{"formula": "Ga2AlSbAs2", "sg": "#44", "xc": "HSE06@PBE", "calculated electronic band gap [eV]": 0.8}